Computed values

formula; space group; theory; AMSET carrier mobility at a p-type doping level of 10¹⁹ cm⁻³ and T = 300 K [cm2/V·s]; inverse hole lifetime due to polar phonons in the impurity-free crystal at 300 K [per ps]; fraction of hole scattering due to polar phonons in the pure crystal at 300 K [%]
K2PbO2; P-1; AMSET (r2SCAN's bands fitted to HSE06's, with spin-orbit coupling); 2; 337.7; 96